compound  case  theory  remark  result
W(110) (clean surface)  bis(tert-butylimido)bis(dimethylamido)molybdenum adsorbed on a full inhibitor layer of aniline (bound by aniline → C6H6N* + ½ H2; 2.7 per nm²), less one molecule per cell,, 1.48 nm² cell  transition-state theory on optB88-vdW//r²SCAN+rVV10  not checked against measurements; with estimated vibrations  kB T² d ln k_des/dT for molecular desorption at 250 °C 1.24 eV; common logarithm of k_des in s⁻¹ for the molecularly adsorbed species leaving intact at 150 °C 4.9; common logarithm of k_des in s⁻¹ for the molecularly adsorbed species leaving intact at 250 °C 7.7; common logarithm of k_des in s⁻¹ for the molecularly adsorbed species leaving intact at 350 °C 9.6
clean TiN(100)  RuO4 adsorbed on a full inhibitor layer of 1-octanethiol (bound by OctSH → C8H17S* + ½ H2; 5.6 per nm²), less one molecule per cell,, 1.78 nm² cell  transition-state theory on rev-vdW-DF2//r²SCAN+rVV10  not checked against measurements; the reference layer relaxed to a lower form; with estimated vibrations  kB T² d ln k_des/dT for molecular desorption at 250 °C 4.74 eV; common logarithm of k_des in s⁻¹ for the molecularly adsorbed species leaving intact at 150 °C -38.6; common logarithm of k_des in s⁻¹ for the molecularly adsorbed species leaving intact at 250 °C -27.8; common logarithm of k_des in s⁻¹ for the molecularly adsorbed species leaving intact at 350 °C -20.5
amorphous SiO2 with a methylated surface, used as a model of SiOCH, having 2.8 Si-CH3 and 1.4 OH per square nanometer  tris(tert-butoxy)(hydroxy)silane adsorbed on a full inhibitor layer of (dimethylamino)trimethylsilane (bound by SiMe3(NMe2) + H* → SiC3H9* + C2H7N; 0.7 per nm²), 1.45 nm² cell  transition-state theory on rev-vdW-DF2//r²SCAN+rVV10  not checked against measurements; one patch of a glass that a learned potential made; the slab may have a lower form; with estimated vibrations  kB T² d ln k_des/dT for molecular desorption at 250 °C 0.76 eV; common logarithm of k_des in s⁻¹ for the molecularly adsorbed species leaving intact at 150 °C 10.6; common logarithm of k_des in s⁻¹ for the molecularly adsorbed species leaving intact at 250 °C 12.3
bare cubic TaN(100), distorted  MoCl5 adsorbed on a full inhibitor layer of 3-hexyne (bound by hexyne → C6H9* + ½ H2; 3.2 per nm²), less one molecule per cell,, 1.54 nm² cell  transition-state theory on rev-vdW-DF2//r²SCAN+rVV10  not checked against measurements; its electronic state is in doubt; the ideal slab's distortion is peculiar to this cell; with estimated vibrations  kB T² d ln k_des/dT for molecular desorption at 400 °C 5.66 eV; common logarithm of k_des in s⁻¹ for the molecularly adsorbed species leaving intact at 250 °C -34.9; common logarithm of k_des in s⁻¹ for the molecularly adsorbed species leaving intact at 400 °C -22.7; common logarithm of k_des in s⁻¹ for the molecularly adsorbed species leaving intact at 550 °C -15.0
Cu(111) (clean surface)  tetraisopropoxohafnium adsorbed on a full inhibitor layer of acetic acid (bound by AcOH → C2H3O2* + ½ H2; 6.7 per nm²), 1.48 nm² cell  transition-state theory on r²SCAN+rVV10  not checked against measurements; with estimated vibrations  kB T² d ln k_des/dT for molecular desorption at 250 °C 0.71 eV; log10 A (s⁻¹), molecular desorption, 250 °C 19.9; common logarithm of k_des in s⁻¹ for the molecularly adsorbed species leaving intact at 150 °C 11.4; common logarithm of k_des in s⁻¹ for the molecularly adsorbed species leaving intact at 250 °C 13.0
amorphous HfO2 with 6.7 F per nm²  tricarbonyl(2,3-dimethylbutadiene)ruthenium adsorbed, 1.19 nm² cell  transition-state theory on rev-vdW-DF2//r²SCAN+rVV10  not checked against measurements; one patch of a glass that a learned potential made; the slab has a lower form  kB T² d ln k_des/dT for molecular desorption at 250 °C 0.80 eV; common logarithm of k_des in s⁻¹ for the molecularly adsorbed species leaving intact at 150 °C 9.4; common logarithm of k_des in s⁻¹ for the molecularly adsorbed species leaving intact at 250 °C 11.2; common logarithm of k_des in s⁻¹ for the molecularly adsorbed species leaving intact at 350 °C 12.4
hydroxylated monoclinic ZrO2(-111), with 4.5 bridging OH per nm²  tricarbonyl(trimethylenemethane)ruthenium adsorbed on a full inhibitor layer of ethanol (bound by EtOH + OH* → C2H5O* + H2O; 4.5 per nm²), less one molecule per cell,, 1.33 nm² cell  transition-state theory on r²SCAN+rVV10  not checked against measurements; with estimated vibrations  kB T² d ln k_des/dT for molecular desorption at 250 °C 0.83 eV; log10 A (s⁻¹), molecular desorption, 250 °C 17.4; common logarithm of k_des in s⁻¹ for the molecularly adsorbed species leaving intact at 150 °C 7.5; common logarithm of k_des in s⁻¹ for the molecularly adsorbed species leaving intact at 250 °C 9.4; common logarithm of k_des in s⁻¹ for the molecularly adsorbed species leaving intact at 350 °C 10.7
bare Ru(0001)  (cyclopentadienyl)tris(dimethylamido)hafnium adsorbed on a full inhibitor layer of butyl(dimethylamino)dimethylsilane (bound by SiMe2(nBu)(NMe2) → SiC8H20N* + ½ H2; 1.9 per nm²), less one molecule per cell,, 1.57 nm² cell  transition-state theory on optB88-vdW//r²SCAN+rVV10  not checked against measurements; with estimated vibrations  kB T² d ln k_des/dT for molecular desorption at 250 °C 1.85 eV; common logarithm of k_des in s⁻¹ for the molecularly adsorbed species leaving intact at 150 °C 1.8; common logarithm of k_des in s⁻¹ for the molecularly adsorbed species leaving intact at 250 °C 6.0; common logarithm of k_des in s⁻¹ for the molecularly adsorbed species leaving intact at 350 °C 8.9
amorphous WO3 with 4.1 OH per nm² (a model of tungsten's native oxide)  tricarbonyl(trimethylenemethane)ruthenium adsorbed on a full inhibitor layer of 3-hexyne (bound by hexyne + H* → C6H11*; 2.7 per nm²), 1.46 nm² cell  transition-state theory on HSE06-D3(BJ)//r²SCAN+rVV10  not checked against measurements; one patch of a glass that a learned potential made; with estimated vibrations  kB T² d ln k_des/dT for molecular desorption at 250 °C 0.58 eV; common logarithm of k_des in s⁻¹ for the molecularly adsorbed species leaving intact at 150 °C 10.6; common logarithm of k_des in s⁻¹ for the molecularly adsorbed species leaving intact at 250 °C 12.0; common logarithm of k_des in s⁻¹ for the molecularly adsorbed species leaving intact at 350 °C 12.9
amorphous InGaZnO4 with 6.9 OH/nm²  bis(ethylbenzene)molybdenum adsorbed, 1.16 nm² cell  transition-state theory on HSE06-D3(BJ)//r²SCAN+rVV10  not checked against measurements; an electron probably moves on adsorption; one patch of a glass that a learned potential made; the slab has a lower form  kB T² d ln k_des/dT for molecular desorption at 250 °C 1.27 eV; common logarithm of k_des in s⁻¹ for the molecularly adsorbed species leaving intact at 150 °C 3.0; common logarithm of k_des in s⁻¹ for the molecularly adsorbed species leaving intact at 250 °C 6.0; common logarithm of k_des in s⁻¹ for the molecularly adsorbed species leaving intact at 350 °C 7.9; common logarithm of k_des in s⁻¹ for the molecularly adsorbed species leaving intact at 450 °C 9.3
amorphous Al2O3 with 7.2 OH per nm²  MoO2Cl2 adsorbed on a full inhibitor layer of octylphosphonic acid (bound by OctPO3H2 → OctPO3H2*; 4.5 per nm²), less one molecule per cell,, 1.11 nm² cell  transition-state theory on r²SCAN+rVV10  not checked against measurements; one patch of a glass that a learned potential made; the reference layer relaxed to a lower form; the slab has a lower form; with estimated vibrations  kB T² d ln k_des/dT for molecular desorption at 400 °C 0.85 eV; log10 A (s⁻¹), molecular desorption, 400 °C 17.3; common logarithm of k_des in s⁻¹ for the molecularly adsorbed species leaving intact at 250 °C 9.0; common logarithm of k_des in s⁻¹ for the molecularly adsorbed species leaving intact at 400 °C 10.9; common logarithm of k_des in s⁻¹ for the molecularly adsorbed species leaving intact at 550 °C 12.0
β-Si3N4(0001) (surface groups per nm²: 6.0 Si-H, 6.0 NH)  MoCl5 adsorbed, 1.50 nm² cell  transition-state theory on HSE06-D3(BJ)//r²SCAN+rVV10  not checked against measurements; includes a rearrangement of the surface; the adsorbed molecule has a nearly broken bond  kB T² d ln k_des/dT for molecular desorption at 250 °C 1.63 eV; common logarithm of k_des in s⁻¹ for the molecularly adsorbed species leaving intact at 150 °C -1.9; common logarithm of k_des in s⁻¹ for the molecularly adsorbed species leaving intact at 250 °C 1.8; common logarithm of k_des in s⁻¹ for the molecularly adsorbed species leaving intact at 350 °C 4.4; common logarithm of k_des in s⁻¹ for the molecularly adsorbed species leaving intact at 450 °C 6.2
bare Mo(110)  MoF6 adsorbed on a full inhibitor layer of (dimethylamino)trimethylsilane (bound by SiMe3(NMe2) → SiC5H14N* + ½ H2; 2.0 per nm²), less one molecule per cell,, 1.54 nm² cell  transition-state theory on r²SCAN+rVV10  not checked against measurements; with estimated vibrations  kB T² d ln k_des/dT for molecular desorption at 400 °C 3.91 eV; log10 A (s⁻¹), molecular desorption, 400 °C 16.2; common logarithm of k_des in s⁻¹ for the molecularly adsorbed species leaving intact at 250 °C -21.5; common logarithm of k_des in s⁻¹ for the molecularly adsorbed species leaving intact at 400 °C -13.0; common logarithm of k_des in s⁻¹ for the molecularly adsorbed species leaving intact at 550 °C -7.7
bare tetragonal W2N(001), β-Mo2N-type  MoCl5 adsorbed, 1.46 nm² cell  transition-state theory on r²SCAN+rVV10  not checked against measurements; the slab has a lower form  kB T² d ln k_des/dT for molecular desorption at 250 °C 8.10 eV; log10 A (s⁻¹), molecular desorption, 250 °C 19.6; common logarithm of k_des in s⁻¹ for the molecularly adsorbed species leaving intact at 150 °C -76.8; common logarithm of k_des in s⁻¹ for the molecularly adsorbed species leaving intact at 250 °C -58.4; common logarithm of k_des in s⁻¹ for the molecularly adsorbed species leaving intact at 350 °C -45.9; common logarithm of k_des in s⁻¹ for the molecularly adsorbed species leaving intact at 450 °C -36.9
clean TiC(100)  tetrakis(dimethylamido)hafnium adsorbed, 1.21 nm² cell  transition-state theory on rev-vdW-DF2//r²SCAN+rVV10  not checked against measurements  kB T² d ln k_des/dT for molecular desorption at 250 °C 2.19 eV; common logarithm of k_des in s⁻¹ for the molecularly adsorbed species leaving intact at 150 °C -2.3; common logarithm of k_des in s⁻¹ for the molecularly adsorbed species leaving intact at 250 °C 2.7; common logarithm of k_des in s⁻¹ for the molecularly adsorbed species leaving intact at 350 °C 6.0; common logarithm of k_des in s⁻¹ for the molecularly adsorbed species leaving intact at 450 °C 8.5
product state of O-H* + Ru(C6H6)(chd) → O-Ru(C6H6)(chd·H)* on a-TiO2 at 4.1 OH nm⁻²  H2 adsorbed, 1.46 nm² cell  transition-state theory on HSE06-D3(BJ)//r²SCAN+rVV10  not checked against measurements; one patch of a glass that a learned potential made  kB T² d ln k_des/dT for molecular desorption at 250 °C 0.03 eV; common logarithm of k_des in s⁻¹ for the molecularly adsorbed species leaving intact at 150 °C 12.6; common logarithm of k_des in s⁻¹ for the molecularly adsorbed species leaving intact at 250 °C 12.6; common logarithm of k_des in s⁻¹ for the molecularly adsorbed species leaving intact at 350 °C 12.7; common logarithm of k_des in s⁻¹ for the molecularly adsorbed species leaving intact at 450 °C 12.7
Si(100)-(2×1), with one H on each dimer atom, carrying the product of Ru(PhEt)(Et-chd) → Ru(PhEt)* + Et-chd  H2 adsorbed, 1.18 nm² cell  transition-state theory on optB88-vdW//r²SCAN+rVV10  not checked against measurements; the precursor's own reaction is doubtful  kB T² d ln k_des/dT for molecular desorption at 250 °C 0.02 eV; common logarithm of k_des in s⁻¹ for the molecularly adsorbed species leaving intact at 150 °C 12.2; common logarithm of k_des in s⁻¹ for the molecularly adsorbed species leaving intact at 250 °C 12.3; common logarithm of k_des in s⁻¹ for the molecularly adsorbed species leaving intact at 350 °C 12.3; common logarithm of k_des in s⁻¹ for the molecularly adsorbed species leaving intact at 450 °C 12.3
amorphous MoO3 with 4.1 OH per nm² (a model of molybdenum's native oxide)  tricarbonyl(trimethylenemethane)ruthenium adsorbed on a full inhibitor layer of ethanol (bound by EtOH + OH* → C2H5O* + H2O; 3.4 per nm²), 1.46 nm² cell  transition-state theory on optB88-vdW//r²SCAN+rVV10  not checked against measurements; one patch of a glass that a learned potential made; with estimated vibrations  kB T² d ln k_des/dT for molecular desorption at 250 °C 0.83 eV; common logarithm of k_des in s⁻¹ for the molecularly adsorbed species leaving intact at 150 °C 7.6; common logarithm of k_des in s⁻¹ for the molecularly adsorbed species leaving intact at 250 °C 9.5; common logarithm of k_des in s⁻¹ for the molecularly adsorbed species leaving intact at 350 °C 10.8
Rh(111) (clean surface)  bis(ethylcyclopentadienyl)ruthenium adsorbed, 0.99 nm² cell  transition-state theory on rev-vdW-DF2//r²SCAN+rVV10  this method missed its lab check on desorption; crowded by its periodic images; its electronic state is in doubt; r2SCAN+rVV10's magnetism here may be an artefact; the adsorbed molecule has a nearly broken bond  kB T² d ln k_des/dT for molecular desorption at 250 °C 2.27 eV; common logarithm of k_des in s⁻¹ for the molecularly adsorbed species leaving intact at 150 °C -8.6; common logarithm of k_des in s⁻¹ for the molecularly adsorbed species leaving intact at 250 °C -3.4; common logarithm of k_des in s⁻¹ for the molecularly adsorbed species leaving intact at 350 °C 0.1; common logarithm of k_des in s⁻¹ for the molecularly adsorbed species leaving intact at 450 °C 2.6
Co(0001) (clean surface)  bis(ethylcyclopentadienyl)ruthenium adsorbed on a full inhibitor layer of trimethoxy(propyl)silane (bound by Si(nPr)(OMe)3 → SiC6H15O3* + ½ H2; 1.4 per nm²), less one molecule per cell,, 1.47 nm² cell  transition-state theory on rev-vdW-DF2//r²SCAN+rVV10  not checked against measurements; with estimated vibrations  kB T² d ln k_des/dT for molecular desorption at 250 °C 1.12 eV; common logarithm of k_des in s⁻¹ for the molecularly adsorbed species leaving intact at 150 °C 4.8; common logarithm of k_des in s⁻¹ for the molecularly adsorbed species leaving intact at 250 °C 7.4; common logarithm of k_des in s⁻¹ for the molecularly adsorbed species leaving intact at 350 °C 9.1
bare Pt(111)  H2O adsorbed on a full inhibitor layer of bis(dimethylamino)dimethylsilane (bound by SiMe2(NMe2)2 → SiC6H17N2* + ½ H2; 1.2 per nm²), 1.67 nm² cell  transition-state theory on optB88-vdW//r²SCAN+rVV10  r2SCAN+rVV10 missed its lab check on layers' densities and losses  kB T² d ln k_des/dT for molecular desorption at 250 °C 0.41 eV; common logarithm of k_des in s⁻¹ for the molecularly adsorbed species leaving intact at 150 °C 9.1; common logarithm of k_des in s⁻¹ for the molecularly adsorbed species leaving intact at 250 °C 10.1; common logarithm of k_des in s⁻¹ for the molecularly adsorbed species leaving intact at 350 °C 10.7; common logarithm of k_des in s⁻¹ for the molecularly adsorbed species leaving intact at 450 °C 11.2